Formula & Symmetry & Case & Functional & Remark & Result \\
\hline
GaAs & F-43m & substitutional Be on the Ga site at the Ga-core 90° Shockley partial, Burgers vector 1/6⟨112⟩, line along ⟨110⟩, glide plane (111), core structure: glide set, with the double-period reconstruction, one defect per 16.0 Å of line & HSE06 on r2SCAN geometries & not checked against measurements; includes the potential of a charged line, which depends on the cell & core-site defect level (+1/-1) above bulk E$_{v}$ 0.88 eV \\
SiC & P63mc & C vacancy at the Si core of the basal 30° Shockley partial, 4H polytype, Burgers vector 1/3⟨1-100⟩, line along ⟨11-20⟩, glide plane (0001), core structure: glide set, with its core atoms paired along the line, one defect per 12.3 Å of line & DFT (r2SCAN) & not checked against measurements & core-site defect level (+2/+1) above bulk E$_{v}$ 0.62 eV; core-site defect level (+1/0) above bulk E$_{v}$ 0.83 eV; core-site defect level (0/-1) above bulk E$_{v}$ 2.26 eV; (+2/+1) transition level above the bulk valence band maximum for the defect in bulk material 1.23 eV; (+1/0) transition level above the bulk valence band maximum for the defect in bulk material 1.44 eV; (0/-1) transition level above the bulk valence band maximum for the defect in bulk material 2.24 eV \\
GaN & P63mc & interstitial F at the threading screw (c-type) dislocation, Burgers vector [0001], line along [0001], lowest core structure found, one defect per 10.4 Å of line & DFT (r2SCAN) & not checked against measurements & core-site defect level (+1/-1) above bulk E$_{v}$ 1.66 eV; (+3/+2) transition level above the bulk valence band maximum for the defect in bulk material 0.02 eV; (+2/-1) transition level above the bulk valence band maximum for the defect in bulk material 0.34 eV \\
Si & Fd-3m & In dopant on the Si lattice site at the Shockley partial with 30° between its line and Burgers vector, Burgers vector 1/6⟨112⟩, line along ⟨110⟩, glide plane (111), core structure: glide set, with its core atoms paired along the line, one defect per 15.4 Å of line & DFT (r2SCAN) & not checked against measurements & core-site defect level (0/-1) above bulk E$_{v}$ 0.22 eV; (0/-1) transition level above the bulk valence band maximum for the defect in bulk material 0.07 eV \\